Computed values

According to HISS, a Ga vacancy with added 2 H near the interface of Al2SiO5 on GaN(0001) (3.5 Å into the GaN from interface 1, the Ga face, (0001), of GaN against Al2SiO5) (remark: one site in one model; the defect moves or rebonds away from this site; includes a wider rearrangement of the stack; an unsure charge correction; not checked against measurements) has a binding energy (positive if bound) relative to 2 free H atoms (charge +4 before and after) of 7.97 eV, a binding energy (positive if bound) relative to 2 free H atoms (charge +3 before and after) of 8.07 eV, a binding energy (positive if bound) relative to 2 free H atoms (charge +2 before and after) of 7.71 eV and a binding energy (positive if bound) relative to 2 free H atoms (Fermi level at the VBM of GaN) of 8.38 eV.
At the DFT-r2SCAN level, missing O atom with 2 H atoms added, near the boundary of amorphous La2O3 on amorphous SiO2 (1.6 Å into the a-SiO2 from interface 1) (remark: one site in one model; not checked against measurements) shows a binding energy (positive if bound) relative to 2 free H atoms (charge 0 before and after) of 5.12 eV and a binding energy (positive if bound) relative to 2 free H atoms (Fermi level at the CBM of amorphous La2O3) of 5.12 eV.
According to DFT-r2SCAN, an N vacancy with added 2 H near the interface of Si3N4 on the polar faces of GaN (1.4 Å into the amorphous Si3N4 from interface 2, the N face, (000-1), of GaN against Si3N4) (remark: one site in one model; not checked against measurements) has a binding energy (positive if bound) relative to 2 free H atoms (charge +1 before and after) of 6.18 eV, a binding energy (positive if bound) relative to 2 free H atoms (Fermi level at mid-gap of GaN) of 6.18 eV and a binding energy (positive if bound) relative to 2 free H atoms (Fermi level at the CBM of GaN) of 5.71 eV.
According to HISS, an O vacancy with added 2 H near the interface of SiO2 on the polar faces of 4H-SiC (0.7 Å inside the amorphous SiO2 layer from interface 2, which it forms with the C face ((000-1)) of 4H-SiC) (remark: one site in one model; the passivant doesn't stay bonded at the defect; its depth differs with its charge; not checked against measurements) has a binding energy (positive if bound) relative to 2 free H atoms (charge +1 before and after) of 4.14 eV.
At the DFT-r2SCAN level, an N vacancy with 2 H atoms added near the interface between Si3N4 and the polar faces of Al0.25Ga0.75N (1.4 Å from interface 1 on the Al0.25Ga0.75N side, metal-face Al0.25Ga0.75N(0001) in contact with Si3N4) (remark: one site in one model; its depth differs with its charge; not checked against measurements) shows a binding energy (positive if bound) relative to 2 free H atoms (charge +1 before and after) of 4.39 eV, a binding energy (positive if bound) relative to 2 free H atoms (charge 0 before and after) of 3.93 eV and a binding energy (positive if bound) relative to 2 free H atoms (Fermi level at the CBM of Al0.25Ga0.75N) of 4.09 eV.
According to DFT-HSE06, a Ga vacancy with added 2 H near the interface of amorphous Al2O3 on amorphous InGaZnO4 (2.2 Å into the amorphous InGaZnO4 from interface 1) (remark: one site in one model; includes a wider rearrangement of the stack; the passivant doesn't stay bonded at the defect; an unsure charge correction; not checked against measurements) has a binding energy (positive if bound) relative to 2 free H atoms (Fermi level at the VBM of amorphous InGaZnO4) of 11.18 eV.
According to DFT-HSE06, an O vacancy decorated with 2 H atoms in the interfacial region of HfO2 on Ge(001) (0.4 Å deep in a-HfO2 from interface 1 (top (001) surface of Ge)) (remark: one site in one model; a nearby site is lower; a lower state of another sort isn't counted; includes a wider rearrangement of the stack; a lower structure may be missing; a broken-symmetry spin state; the passivant doesn't stay bonded at the defect; not checked against measurements) has a binding energy (positive if bound) relative to 2 free H atoms (charge +2 before and after) of 7.04 eV.
According to r2SCAN+rVV10, the V_S + 2H defect close to the a-SiO2/1L-MoS2 interface (1.5 Å from interface 1, on the MoS2 monolayer side) (remark: one site in one model; a nearby site is lower; a lower state of another sort isn't counted; includes a wider rearrangement of the stack; not checked against measurements) has a binding energy (positive if bound) relative to 2 free H atoms (charge -2 before and after) of 4.71 eV.
According to HISS, an O vacancy with 2 H atoms added near the interface between SiO2 and the polar faces of GaN (1.4 Å into amorphous SiO2 from interface 2 (N face, (000-1), of GaN)) (remark: one site in one model; not checked against measurements) has a binding energy (positive if bound) relative to 2 free H atoms (charge +1 before and after) of 5.44 eV, a binding energy (positive if bound) relative to 2 free H atoms (charge 0 before and after) of 4.78 eV and a binding energy (positive if bound) relative to 2 free H atoms (Fermi level at the CBM of GaN) of 4.78 eV.
According to HISS, a Si vacancy with added 2 H near the interface of SiO2 on Si0.75Ge0.25(001) strained to Si (3.5 Å into the Si0.75Ge0.25 from interface 1) (remark: one site in one model; a nearby site is lower; a lower state of another sort isn't counted; not checked against measurements) has a binding energy (positive if bound) relative to 2 free H atoms (charge -2 before and after) of 6.05 eV and a binding energy (positive if bound) relative to 2 free H atoms (Fermi level at the CBM of Si0.75Ge0.25) of 6.18 eV.
According to DFT-r2SCAN, an O-vacancy–2H complex near the interface of an orthorhombic Hf0.5Zr0.5O2(100) layer on amorphous Al2O3 (0.7 Å into the a-Al2O3 from interface 1) (remark: one site in one model; not checked against measurements) has a binding energy (positive if bound) relative to 2 free H atoms (charge +1 before and after) of 4.13 eV, a binding energy (positive if bound) relative to 2 free H atoms (charge 0 before and after) of 6.28 eV and a binding energy (positive if bound) relative to 2 free H atoms (Fermi level at the CBM of orthorhombic Hf0.5Zr0.5O2) of 6.28 eV.